GaAl3O6 (No. 155) was studied in MACE-MPA-0 (machine-learned potential), where its relative energy vs. R3 ordering equals 7.848 meV/atom.